Simulation summary

With transition-state theory on rev-vdW-DF2 with r²SCAN+rVV10's prefactor, we obtain for a single Pb adatom on bare α-Al2O3(0001) (remark: the same calculation in r2SCAN+rVV10 missed its lab check on barriers) a jump rate per path along the easiest diffusion direction at 25 °C of 2.5e+07 s⁻¹, a jump rate per path along the easiest diffusion direction at 100 °C of 2.1e+08 s⁻¹, a jump rate per path along the easiest diffusion direction at 250 °C of 2.3e+09 s⁻¹ and a jump rate per path along the easiest diffusion direction at 400 °C of 8.9e+09 s⁻¹. With r²SCAN ΔSCF on r²SCAN+rVV10 geometries, we obtain for a surface Si atom (bonded to 3 O and F, and to O of the adsorbate; 1.3 Å below the adsorbate-free surface's top heavy atom) beside intact adsorbed Hf(MeCp)2Me(OMe) on F-terminated amorphous SiO₂ (4.1 F nm⁻²) (adsorbed at a surface density of 0.69 × 10¹⁴ per cm²) (remark: its lab check passed, but had no case like this; one small patch, and a learned potential made the glass; the surface is metastable, as it has a lower form; partly dissociated, with a bond stretched by over 18%) a Si 2p3/2 BE (vs. E_vac of the adsorbate-free surface, one-point calibration to experiment) of 109.36 eV, a Si 2p3/2 CLS relative to the substrate component of -0.15 eV, an initial-state contribution to the Si 2p3/2 core-level shift relative to the substrate peak of 0.15 eV and a Si 2p3/2 final-state shift vs. the substrate line of -0.30 eV. With HSE06 on r²SCAN geometries, we obtain for an O atom (bonded to 1 In and 2 Ga; 3.49 Å from the defect) at interstitial H (charge -1; as a hydroxyl; nearest metals Ga at 2.3 Å, Ga at 2.6 Å, In at 2.6 Å, Ga at 2.7 Å and In at 2.7 Å) in amorphous In-Ga-O with In:Ga = 1:1 (remark: such values missed their lab check; a learned potential made the glass; metals trap two of the electrons, and in HSE06 such forms are almost never as stable as charge +1; includes a lasting rearrangement of the glass) a nuclear quadrupole coupling constant C_Q of ¹⁷O of 4.35 MHz. Calculations on (110) cleavage of NiGa [No. 221] with DFT-r2SCAN (remark: this method missed its lab check; leaves out plastic flow and lattice trapping) yield a Griffith K_Ic for the least tough crack-front direction of 0.56 MPa m^0.5 and an ideally brittle (Griffith) mode I toughness, maximised over crack front orientation of 0.69 MPa m^0.5. With HISS, we obtain for Sr on Hf's site in HfZrO4 [Pc] (net spin 1 μB at charge -1 and 0 μB at charge -2) (remark: one charge is never the lowest (negative U)) a mass-weighted atomic displacement between the relaxed -1 and -2 charge states of 3.25 amu^½ Å and a maximum atomic displacement between charge states -1 and -2 of 0.29 Å. Calculations on the etch step (*C)3CF + F(g) → (*C)2CF2 + *C• (F• breaking the C-C back bond) on diamond(111), with one F on each top C atom (0.88 nm² cell) with HSE06-D3(BJ)//r²SCAN+rVV10 (remark: this method missed its lab check on barriers; its electronic state is in doubt; semilocal DFT tends to lower or remove radicals' barriers) yield a barrier height for the reverse reaction of 1.28 eV. With PBEsol ΔSCF on r²SCAN+rVV10 geometries, we obtain for a surface Hf atom (bonded to 6 O, and to O of the adsorbate; 2.0 Å below the adsorbate-free surface's top heavy atom) beside intact adsorbed Mo(CO)6 on hydroxyl-terminated monoclinic HfO₂ (1̄11) (terminal OH: 2.3 nm⁻², bridging OH: 2.3 nm⁻², H₂O: 2.3 nm⁻²) (adsorbed at a surface density of 0.76 × 10¹⁴ per cm²) (remark: its lab check passed, but had no case like this; its calibration, in a metal, may not carry over; less sure for a transition metal in a compound) a Hf 4f7/2 BE (vs. E_vac of the adsorbate-free surface, one-point calibration to experiment) of 20.80 eV. With ωB97M-V/SMD//B3LYP-D4, we obtain for the aqueous cleavage of the Zn-O bond of Zn(OH)(H₂O)₂-OZn(OH)(H₂O)₂ (a cluster model of an oxide of In, Ga, Zn or Sn, such as IGZO or ITO) by oxalic acid (1 M etchant, 3 more waters treated explicitly, bond from the metal to the incoming group forms first) (remark: this method missed its lab check; the metal has fewer neighbors than in many solids, so may react far more easily than its film; the metal may hold too few waters; ωB97M-V's barriers on metals are below measured ones; forms with a further bridge, which can be much lower, were left out) a gas-phase electronic energy component of the Gibbs free energy of activation at 25 °C of 20.6 kJ mol⁻¹, a contribution of the zero-point energy change to the free energy of activation at 25 °C of -0.6 kJ mol⁻¹, a thermal correction to ΔH‡ at 25 °C (ZPE not included) of -3.8 kJ mol⁻¹ and a ΔG‡ − ΔH‡ at 25 °C (entropic term, −TΔS‡) of 5.8 kJ mol⁻¹. With r²SCAN+rVV10, we obtain for the removal of one surface atom as RuBr3(g) on initially bare Ru(10-10), after adsorbing 4.4 Br per nm² (0.92 nm² cell) (remark: not checked against measurements; an upper bound; its electronic state is in doubt; r2SCAN+rVV10's magnetism here may be an artefact) a minimum removal energy over the sites sampled, any ligands coming from the surface of 9.73 eV. Calculations on the gas-phase ligand metathesis Ni(acac)2 + SiH₂I₂ → Ni(acac)I + SiH₂IOC(CH₃)(CHC(CH₃)(O)) (acac: acetylacetonate) with ωB97M-V//ωB97X-D3(BJ) yield an Eckart tunnelling factor κ at 100 °C for the highest TS of 1, an Eckart tunnelling factor κ at 200 °C for the highest TS of 1, an Eckart tunnelling factor κ at 300 °C for the highest TS of 1 and an Eckart tunnelling factor κ at 400 °C for the highest TS of 1. Calculations on an O atom (bonded to 4 In at 2.06 to 2.42 Å) in amorphous In-Ga oxide (In:Ga = 2:1) (defect-free, quenched sample 8) with DFT-r2SCAN (remark: such values missed their lab check; a learned potential made the glass; the sign means little, as η is near 1) yield a nuclear quadrupole coupling constant C_Q of ¹⁷O of 2.24 MHz and a η (EFG) of 0.94. Calculations on Pb_Te point defect in suspended monolayer 2H-MoTe₂ with r²SCAN+rVV10 + SOC (remark: such values missed their lab check) yield an E(-1/-2) - E_VBM of 1.41 eV, an E_CBM - E(-1/-2) of -0.37 eV and a vacuum-aligned ε(-1/-2) of -3.54 eV. Calculations on an O vacancy near the interface of amorphous HfO₂ on monolayer MoS₂ (6.1 Å from interface 2 in a-HfO₂, coordinated by 3 Hf) with HISS (remark: one site in one model; not converged with the cell's size; a lower structure may be missing; the same calculation in HSE06 missed its lab check) yield a disproportionation energy U_eff for 2 D^q → D^(q+1) + D^(q−1), q = +1 of -0.49 eV. Calculations on the gas-phase dissociative ionization e⁻ + MgCp(tBu) → MgCp + tBu⁺ + 2 e⁻ with B2GP-PLYP-D3(BJ)//ωB97X-D3(BJ) (remark: not checked against measurements) yield a thermodynamic energy threshold E_thr at 0 K of 8.79 eV. Calculations on the 2H polytype of MoSe₂ (P63/mmc) with iodine replacing 6.25% of the selenium (2.0×10²¹ dopant atoms per cm³) (layered bulk, periodic dopants (q = 0), undoped r2SCAN+rVV10 cell, w/o SOC) with r²SCAN on r²SCAN+rVV10 geometries (remark: not checked against measurements) yield a shift of the valence band maximum on doping, referenced to the host atomic cores of -0.023 eV, a VBM spectral weight of 95 %, an I character of the VBM of 0.3 %, a ΔEC on doping (host-core aligned) of -0.202 eV, a retained spectral weight at the conduction band minimum (CBM) of 84 % and an iodine character of the conduction band edge of 4.9 %. Calculations on gallium on the phosphorus sublattice at the In-core 90° Shockley partial dislocation in indium monophosphide [No. 216] (Burgers vector 1/6⟨112⟩, line along ⟨110⟩, glide plane (111), core structure: glide set, with the double-period reconstruction, one defect per 16.7 Å of line) with DFT-r2SCAN (remark: not checked against measurements) yield a bulk defect level (+1/0) above Ev of 0.26 eV, a bulk defect level (0/-1) above Ev of 0.54 eV and a bulk defect level (-1/-2) above Ev of 0.87 eV. With LC-ωPBE-D3(BJ)/SMD//B3LYP-D4, we obtain for the aqueous reaction NH2OH + SiH(SiH3)2(OSiH3) → Si(ONH2)(SiH3)2(OSiH3) + H2 (undissociated molecules at 1 mol/L in pure water, no explicit solvent) (remark: checked against only a few measurements) a free energy of reaction ΔGr (T = 25 °C) of -59.9 kJ mol⁻¹. Calculations on an ordered monolayer of the amine C12H27N (R-NH2 → RNH2*, R = dodecyl) on clean AlN(101̄0) surface (4.32 molecules/nm², 2 per cell) with r²SCAN+rVV10 on rev-vdW-DF2 geometries (remark: not checked against measurements; protons moved, so the layer isn't quite the equation's product) yield a grafting energy per molecule from the vapour onto the ungrafted surface (favourable when negative) of -3.46 eV. With r²SCAN+rVV10, we obtain for the etch step *Zn + *OH + HF(g) + NH3(g) → *Zn-F + H2O(g) + NH3(g) (HF turning OH into H2O, with NH3 as the proton's relay) on hydroxylated wurtzite ZnO(0001), with 5.6 bridging OH per nm² (1.08 nm² cell) (remark: the polar slab has an unscreened field; the saddle covers only a later part of the step; charges from the smooth valence density) a Bader charge on the reacting O in the TS of -1.29 e, a Bader charge on the reacting F in the TS of -0.80 e and a Bader charge on the reacting N in the TS of -1.36 e. With r²SCAN on HSE06 geometries, we obtain for Ti on the Y site in cubic yttrium(III) oxide (charge +2, spin 1/2, on the Y site with 6 O at a mean 2.28 Å, about C1 symmetry, nucleus: O with 3 Y at 2.25 to 2.36 Å, with the most spin) (remark: in a test radical the isotropic part was over 25% off the all-electron value) an isotropic hyperfine interaction with the oxygen-17 nucleus of -83.4 MHz and a ¹⁷O anisotropic hfi parameter (A∥ − a)/2 of -108 MHz. With LAK on r²SCAN geometries, we obtain for an In atom (bonded to 5 O; 2.63 Å from the defect) at interstitial H (charge -1; as a hydroxyl; nearest metals In at 2.6 Å, In at 2.6 Å, Ga at 2.7 Å, Ga at 2.8 Å and Ga at 3.0 Å) in amorphous In-Ga-Zn oxide (In:Ga:Zn = 1:2:1) (remark: such values missed their lab check, which had only other elements; a learned potential made the glass; metals trap two of the electrons, and in HSE06 such forms are almost never as stable as charge +1; includes a lasting rearrangement of the glass) a ¹¹⁵In NQCC (C_Q) of 361 MHz. With RPBE//r²SCAN+rVV10, we obtain for the reaction HBr(g) → Br(surface) + 1/2 H2(g) on initially bare Ag(111), after adsorbing 3.5 Br per nm² (0.86 nm² cell) (remark: r2SCAN+rVV10 missed its lab check) an average reaction energy from zero to this coverage of -0.69 eV. Calculations on SiH₂Cl₂ adsorbate on Ni/Si-terminated NiSi(111) with a preadsorbed iPr-amd density of 1.3 nm⁻² (1.54 nm² cell, iPr-amd: N,N'-diisopropylacetamidinate) with rev-vdW-DF2 yield a maximum Cl-Si bond length within the adsorbate of 2.08 Å and an adsorbate Si–H bond length of 1.48 Å. Calculations on AlAs (F-43m) with Ge on 1.56% of the Al sites (3.4×10²⁰ cm⁻³) (periodic array of neutral dopants, at the undoped r2SCAN lattice, no spin-orbit coupling) with TASK on r²SCAN geometries (remark: not checked against measurements) yield a conduction band velocity normalized to the undoped band's at the level one electron per dopant would reach (corrected for the dopant array's band folding) of 0.99, a spectral weight of the unfolded conduction band at the level corresponding to one electron per dopant of 95 %, a fraction of conduction-band weight on germanium at the level one electron per dopant would fill to of 4.3 % and a replaced-atom character of the undoped conduction band at the energy corresponding to a filling of one electron per dopant of 0.9 %. Calculations on the reaction Al(CH3)2* → AlCH3* + CH3* (decomposition of an adsorbed fragment; the group's CH3 moves to a surface Ga atom that is bonded to its site, and its Al atom bonds to a surface Ga atom that is bonded to its site) at two bonded surface atoms (Ga-CH3 and Sb-Al(CH3)2) on otherwise clean (110)-oriented GaSb surface (cell cross-section 1.58 nm² parallel to the surface) with transition-state theory on HSE06-D3(BJ)//r²SCAN+rVV10 (remark: r2SCAN+rVV10 missed its lab check on barriers; the surface rearranged as it relaxed) yield a base-10 logarithm of the rate constant (s⁻¹) at 400 °C, with the start of the path as the reference state of 7.8, a base-10 logarithm of the rate constant (s⁻¹) at 550 °C, with the start of the path as the reference state of 8.6 and a base-10 logarithm of the rate constant (s⁻¹) at 700 °C, with the start of the path as the reference state of 9.2. With HSE06 on r²SCAN+rVV10 geometries, we obtain for an antiparallel bilayer of boron phosphide in Ab Cb stacking (stacking listed bottom to top, anions in uppercase) (remark: not checked against measurements) a calculated band gap of 0.84 eV. With r²SCAN+rVV10, we obtain for the band of the bend of NH bonded to two Si (mixed with the rock of CH3 bonded to N; 2 modes per cell) at the reacting site after the step N-H* + Hf(NMe2)4 → N-Hf(NMe2)3* + HNMe2 on β-Si₃N₄(101̄0) with 4.5 NH₂/nm² and 4.5 NH/nm² (cell covering 1.3 square nanometres) (remark: such values missed their lab check in r2SCAN+rVV10; the product may have lower forms) an ω_harm (lowest mode of the band) of 1142 1/cm and a harmonic wavenumber of the highest mode in the band of 1159 1/cm. Calculations on the second transition state in the aqueous oxidation of the Ge-Ge bond of GeH(OH)2-GeH3 (a cluster model of germanium) by H2SO5 (3 further explicit waters, etchant at 1 mol/L, its parts already together, multistep oxidation; at this point: H transfer) with B3LYP-D4/C-PCM yield a d(Ge–Ge) for the bond to the leaving group of 2.438 Å and an imaginary frequency (absolute value) of 322 1/cm. With transition-state theory with Eckart tunneling on ωB97M-V//ωB97X-D3(BJ), we obtain for the gas-phase protolysis Nb(N(CH3)2)5 + CH3OH → Nb(N(CH3)2)4(CH3O) + HN(CH3)2 (remark: this method missed its lab check on rates; overstated, as the saddle lies below the reactants) a log10 k_HPL at 100 °C (k in cm³/molecule/s) of -14.6, a log10 k_HPL at 200 °C (k in cm³/molecule/s) of -14.8, a log10 k_HPL at 300 °C (k in cm³/molecule/s) of -14.9 and a log10 k_HPL at 400 °C (k in cm³/molecule/s) of -14.9. With PBEsol on HSE06 geometries, we obtain for Os on the Ga site in hexagonal gallium mononitride (charge +2, spin 1/2, about Cs symmetry, nucleus: N with 1 Os at 1.88 Å and 3 Ga at 2.02 to 2.06 Å, 1.88 Å from the atom with the most spin, mean of 2 alike) an isotropic hyperfine parameter A_iso of ¹⁴N of -0.02 MHz, a nitrogen-14 anisotropic hyperfine parameter (A∥ − a)/2 of 3.74 MHz, a ¹⁴N quadrupole coupling constant e²qQ/h of 0.60 MHz and a spin density integrated over the atom's Voronoi cell of 0.074 electrons. Calculations on Al(CH₃)₂ adsorbed on the Al-terminated Al₃Ti(110) surface pre-covered by 15.0 F nm⁻² (1.4 nm² of surface per periodic cell) with RPBE//rev-vdW-DF2 (remark: the same calculation in rev-vdW-DF2 missed its lab check on clean surfaces; the surface itself rearranges; the layer has a lower arrangement that the search missed; may include a further rebuilding of the surface) yield a ΔEf (vs. Al(s), CH₄(g), H₂(g)) of 0.36 eV. Calculations on SiH₃N(CH₃)₂ adsorbed on the Si-terminated Mo₃Si(110) surface pre-covered by 8.9 Cl nm⁻² (1.35 nm² of surface per periodic cell) with rev-vdW-DF2 yield a sum of net atomic Bader charges over the adsorbate of 0.15 e, a Δφ on adsorption of -0.45 eV and a highest harmonic wavenumber of the adsorbate of 3008 1/cm.